formula; symmetry; case; theory; remark; result
hydroxylated (0001) surface of wurtzite-type ZnO, bearing 5.6 bridging OH groups per square nanometre; -; reaction O-H* + GaEt3 → O-GaEt2* + C2H6 (first ligand exchange), 1.08 nm² cell; transition-state theory on rev-vdW-DF2//r2SCAN+rVV10; "r2SCAN+rVV10 missed its lab check on barriers; the polar slab has an unscreened field"; "log10 of the rate constant in s⁻¹ from an intermediate at 100 °C 1.3; log10 of the rate constant in s⁻¹ from an intermediate at 200 °C 3.7; log10 of the rate constant in s⁻¹ from an intermediate at 300 °C 5.3; log10 of the rate constant in s⁻¹ from an intermediate at 400 °C 6.4"
gaseous TiF4(NH3); -; name: amminetetrafluorotitanium; ωB97X-D3(BJ); -; "Ti–F interatomic distance (central atom to ligand) 1.762 Å; internuclear separation R(Ti–N) 2.305 Å; F-Ti-F bond angle (min.) 99 deg; maximum bond angle θ(F-Ti-F) 118 deg; narrowest F–Ti–N angle 81 deg; maximum bond angle θ(F-Ti-N) 180 deg"
transformation of H₂O₂ plus Ge(OH)₂(SiH₃)₂ into H₂O plus Ge(OH)₂(SiH₃)(OSiH₃) under aqueous conditions; -; undissociated molecules at 1 mol/L in pure water, no explicit solvent; r2SCAN-D4/SMD//B3LYP-D4; checked against only a few measurements; ΔG_rxn at 25 °C -448.8 kJ mol⁻¹
bare AlN(10-10); -; "C atom (in CH3In; bonded to 3 H and In) of reacted InMe3 (split into CH3In (on N) and 2 × CH3 (on Al)), coverage 1.08 per nm²"; PBEsol ΔSCF on r2SCAN+rVV10 geometries; "not checked against measurements; other products may be lower"; chemical shift ΔE_b of the C 1s core level relative to C with 3 H and one In as bonded neighbours in an isolated In(CH3)3 molecule 0.10 eV
reaction MoI4(g) → Mo(s) + 4 I(g); -; -; RPBE//rev-vdW-DF2; this method missed its lab check, putting depositions too far uphill; "ΔE_rxn (electronic) 5.27 eV; thermodynamic driving force as ΔG of reaction at 200 °C, each gas at 1 bar 3.92 eV; thermodynamic driving force as ΔG of reaction at 300 °C, each gas at 1 bar 3.63 eV; thermodynamic driving force as ΔG of reaction at 400 °C, each gas at 1 bar 3.35 eV"
reaction Ni(iPr-dad)2* → Ni(CH3CH(CH3)NCHCHNC(CH3)CH3)(iPr-dad)* + H* on Al/Ni-terminated NiAl(110); -; iPr-dad: 1,4-diisopropyl-1,4-diazabutadiene; harmonic transition-state theory on RPBE//rev-vdW-DF2; -; "log10 of the backward rate constant in site⁻¹ s⁻¹ at 300 °C and unit coverages 11.2; common logarithm of the reaction probability per molecule striking the surface from the gas at 300 °C -18.2"
hydrogen atom transfer from adsorbed 1,3-cyclohexadiene to the Rh(211) surface to leave the adsorbed CH₂CHCHCHCHCH ring; -; chd: 1,3-cyclohexadiene; optB88-vdW//rev-vdW-DF2; the same calculation in rev-vdW-DF2 missed its lab check; "forward activation barrier from the adsorbed reactant 0.52 eV; apparent activation barrier, referenced to the gas-phase reactant -2.36 eV"
cubic carbon; No. 227; interstitial Li diffusion, path: the lowest for long-range travel, charge +1; DFT (PBEsol); the same calculation in r2SCAN missed its lab check; "lowest principal component of the activation elastic dipole tensor, transition state minus the orientation average of the ground state (positive if the crystal expands) -8.6 eV; second-largest eigenvalue of the migration dipole tensor P_sad − ⟨P_gs⟩, ground state averaged over its orientations, positive sign for dilation 9.7 eV; max. principal value of the migration dipole tensor, transition state minus orientational average of the ground state (> 0 for expansion) 9.7 eV"
orthorhombic In₂IrSr; No. 63; r2SCAN structure, axes a < c < b; DFT (PBEsol); -; ⟨v_F⟩ 5.73 ×10⁵ m/s
Al2O3; -; recoiling O atom, corundum structure, bonded to 4 Al, 190-atom cell at 0 K, kicked along [-0.23 1 -0.77 0.51], 55° from pointing at a bonded neighbour, on a line that passes 0.7 Å from the O atom 2.6 Å ahead, one trajectory after a recoil of 39.1 eV; DFT (r2SCAN); not checked against measurements; stored energy of the relaxed damage 11.48 eV
reaction Ru(cyclo[CH2CHCHCHCHCH])(PhEt)* → Ru(PhEt)* + cyclo[CH2CHCHCHCHCH]* on Ru(10-15); -; PhEt: ethylbenzene; RPBE//rev-vdW-DF2; "the barrier may be far too high, as the path may not begin at the reactant's lowest pose; no saddle, as the path falls straight to the products"; top of the proposed energy profile, referenced to the adsorbed reactant 0.25 eV
amorphous mixed oxide of indium, gallium and zinc in the atomic proportions 1:1:4; -; "H atom (neighbours Zn at 1.83 Å (which has 4 O), Zn at 2.09 Å (4 O); nearest O at 2.21 and 2.30 Å) with the most spin in its sphere at interstitial H (charge 0; as H on metal; nearest metals Zn at 1.8 Å, Zn at 2.1 Å, Ga at 2.4 Å, Zn at 2.4 Å and Zn at 2.9 Å)"; DFT (r2SCAN); "a learned potential made the glass; this form is never the stable one in HSE06"; N_s↑ − N_s↓ in the atom's PAW sphere 0.253 electrons
gas-phase formation of the bare In⁺ ion via e⁻ + In(PH₃) → In⁺ + PH₃ + 2e⁻; -; -; CCSD(T)//ωB97X-D3(BJ); not checked against measurements; E_th (thermochemical, 0 K) 5.78 eV
crystalline InGaZnO₄ (R3m) at a substitutional Ge doping level of 3.1×10²¹/cm³ (In-site fraction 25%); -; crystal with Ga and Zn in separate layers, periodic array of neutral dopants, at the undoped r2SCAN lattice, no spin-orbit coupling; LAK on r2SCAN geometries; not checked against measurements; "E_F relative to the CB edge (undoped host, rigid bands, equal number of added electrons) 1.952 eV; electronic density of states at E_F from the undoped band structure, rigidly filled with the same number of conduction electrons 3.4e+21 per eV per cm³"
Al-terminated Al₃Ta(110) with one Al atom in the surface plane replaced by C; -; C relaxes off the site; RPBE on rescaled rev-vdW-DF2 geometries; the same calculation in rev-vdW-DF2 missed its lab check on pure metals; "substitution energy of C for Al (C referenced to gas-phase CH₄ minus 2 H₂, Al to solid Al) 3.79 eV; energy of segregation from the corresponding site 5.3 Å deep to this site (negative if favorable) -0.31 eV"
hydroxylated m-ZrO₂(1̄11) slab carrying 4.5 bridging OH per nm²; -; reaction O-H* + Hf(MeCp)2Me2 → O-Hf(MeCp)Me2* + MeCpH (Hf(MeCp)2Me2 = dimethylbis(methylcyclopentadienyl)hafnium), 1.33 nm² cell, gas at 10 Pa; transition-state theory on rev-vdW-DF2//r2SCAN+rVV10; "this method missed its lab check on sticking probabilities; a lower path may exist; with estimated vibrations"; log10(k/s⁻¹) from the adsorbed state at 250 °C 0.8
clean (111) facet of Cu; -; "HfCl4 adsorbed on a full inhibitor layer of butyl(dimethylamino)dimethylsilane (bound by SiMe2(nBu)(NMe2) → SiC8H20N* + ½ H2; 1.3 per nm²), less one molecule per cell,, 1.48 nm² cell"; r2SCAN+rVV10; not checked against measurements; adsorption energy of the intact molecule, negative when bound -1.54 eV
single Cu atom adsorbed on a pseudomorphic Rh bilayer on Ir(111); -; -; transition-state theory on RPBE with PBEsol's prefactor; "not checked against measurements; the added element's arrangement is assumed; only a scale, as the barrier is under 3 kT"; "hop frequency per pathway in the easiest direction at 250 °C 2.1e+11 s⁻¹; hop frequency per pathway in the easiest direction at 400 °C 3.5e+11 s⁻¹"
Ti/RuAl(110), CsCl-type substrate, one adsorbed Ti atom per cell; -; 101 Å² surface cell; DFT (r2SCAN); -; "mean Al-Ti bond length between added atoms and substrate 2.80 Å; mean Ru-Ti bond length between added atoms and substrate 2.24 Å"
the reaction CH2NH* → CH2* + NH* on Si-terminated C49-TiSi2(021) (axes a < c < b); -; -; optB88-vdW//rev-vdW-DF2; "the same calculation in rev-vdW-DF2 missed its lab check; the surface itself rearranges"; forward activation barrier from the adsorbed reactant 0.80 eV
monoclinic (P21/c) Hf0.5Zr0.5O2 with Y on 12.5% of the cation sites and compensating vacancies on 3.12% of the O sites; -; clamped to the polar phase's (111) plane at +2% biaxial strain, in its own lowest orientation, one quasi-random Hf14Zr14Y4O62 cell; DFT (PBEsol); not checked against measurements; "mean static dielectric constant at fixed strain 20.1; clamped static out-of-plane κ for a long axis about 55° and a 2-fold axis about 55° to the film normal, the normal lying in the obtuse angle 20.4; mean electronic dielectric constant 5.10; lowest principal static dielectric constant at constant strain 17.4; ε_2^S (static, ε_1^S ≤ ε_2^S ≤ ε_3^S, principal values) 20.8; maximum principal value of the clamped static dielectric tensor (constant strain) 22.1"
interstitial F in amorphous In-Ga-Zn-O with an In:Ga:Zn atomic ratio of 2:1:1; -; at a site where it rests at charge -1 as a fluoride ion, with F bonded to In at 2.17 Å, Zn at 2.46 Å, In at 2.48 Å, In at 2.56 Å, Fermi level at the conduction band minimum, against ½F2; hybrid DFT (HSE06); "a learned potential made the glass; not checked against measurements; one site in one model"; charged-state formation energy (q = -1) -3.06 eV
Br–H bond scission of HBr* to Br* + H* over the Si termination of tetragonal MoSi₂(112); -; -; harmonic transition-state theory on RPBE//rev-vdW-DF2; -; "200 °C forward rate constant, log10(k/s⁻¹) 11.7; 300 °C forward rate constant, log10(k/s⁻¹) 11.7; 400 °C forward rate constant, log10(k/s⁻¹) 11.7; log10 of the backward rate constant in site⁻¹ s⁻¹ at 300 °C and unit coverages -3.0; common logarithm of the reaction probability per molecule striking the surface from the gas at 300 °C -3.1"
AlSb; F-43m; Cu on Al's site, charge -2, no free-carrier scattering, 1e20 defects/cm³; PBEsol (partly with r2SCAN force constants) + T-matrix and Boltzmann transport; the same calculation in r2SCAN missed its lab check on dopants that give free carriers; lattice thermal conductivity at 300 K with defect scattering from the mass difference only 36.1 W/(m K)
zinc-blende GaAs; F-43m; As on Ga's site next to N on As's site, charge 0, atom: Ga with 1 N at 1.93 Å and 3 As at 2.46 to 2.53 Å, 1.9 Å from the defect; PBEsol ΔSCF on r2SCAN geometries; "such values missed their lab check, which had only other elements; one k-point can split like atoms by about 0.3 eV"; E_B(Ga 2p) − E_B(Ga 2p, perfect crystal) -0.09 eV
gas-phase reaction Ga(iPr-amd)3 → Ga(iPr-amd)2 + iPr-amd; -; iPr-amd: N,N'-diisopropylacetamidinato; a collision-limit estimate on r2SCAN-D4//PBE0-D3(BJ); not checked against measurements; "maximum possible log10 k∞ at 200 °C, k∞ in s⁻¹ -13.8; maximum possible log10 k∞ at 300 °C, k∞ in s⁻¹ -7.5; maximum possible log10 k∞ at 400 °C, k∞ in s⁻¹ -3.1"
polar orthorhombic (Pca21) Hf0.5Zr0.5O2 with Y on 6.25% of the cation sites and compensating vacancies on 1.56% of the O sites; -; stress-free, one quasi-random Hf15Zr15Y2O63 cell, uniform polarization reversal with the polar and spacer layers swapping roles; DFT (PBEsol); "the same calculation in r2SCAN+rVV10 missed its lab check; real films switch at far lower fields"; "homogeneous-switching coercive field from the path's steepest slope, forward 10.5 MV/cm; backward-switching intrinsic E_c, from the steepest gradient of the energy–polarization path 8.4 MV/cm"
amorphous fluorinated silicon oxide (SiOF) with 7 at.% fluorine (simulation cell Si₃₆F₈O₆₈); -; reaction Si-F + H2O → Si-OH + HF of one molecule with one Si-F bond, at one 1.58 Å bond picked for a low product, with the attacked Si bonded to 1 F and 3 O, and the leaving F to 1 Si; PBE0-D3(BJ) on r2SCAN+rVV10 geometries; "the same calculation in r2SCAN+rVV10 missed its lab check on reaction energies; the glass is a bond-switching model"; reaction energy E_rxn (w.r.t. the isolated molecule and bare glass, by-product outgassed, negative if downhill) 0.22 eV
α-quartz SiO2(0001) with 9.7 geminal silanols per nm²; -; "band of the bend of OH bonded to Si (mixed with the antisymmetric Si-O stretch of OH bonded to Si; motion of the slab's own bonds; the lower in wavenumber of 2 such; 5 modes per cell), 1.4 nm² cell"; DFT (PBEsol); such values missed their lab check in r2SCAN+rVV10; intensity-weighted band center in the harmonic approximation 1001 cm-1
3-layer stack of WSi2N4 in AbBcBbA BcCaCcB CaAbAaC stacking; -; sites lettered from the bottom, anions in capitals; optB86b-vdW; not checked against measurements; "van der Waals gap between the facing atomic planes of layers 1 and 2 from the bottom 2.989 Å; van der Waals gap between the facing atomic planes of layers 2 and 3 from the bottom 2.989 Å"
rearranged form of bare monoclinic HfO2(001); -; recoil ejection of O from the surface, kick along the outward normal to the O atom, which has 2 O-Hf bonds to the surface and is outermost, 1.06 nm² cell at 0 K; PBEsol on r2SCAN geometries; not checked against measurements; energy required to fully detach neutral O without re-optimisation of any atomic positions 10.01 eV
Si–H bond cleavage in Si(OH)₂F-H by H2O in aqueous solution; -; 3 further explicit waters, in pure water, associative path; ωB97M-V/SMD//B3LYP-D4; this method missed its lab check; "gas-phase electronic contribution to the activation free energy at 25 °C 31.0 kJ mol⁻¹; implicit solvation contribution to the free energy barrier at 25 °C 5.5 kJ mol⁻¹; ΔZPVE term in ΔG‡ (25 °C) 3.9 kJ mol⁻¹; ΔH_therm contribution to ΔG‡(25 °C) -3.9 kJ mol⁻¹; entropic contribution (−TΔS‡) to the Gibbs free energy of activation at 25 °C 49.2 kJ mol⁻¹"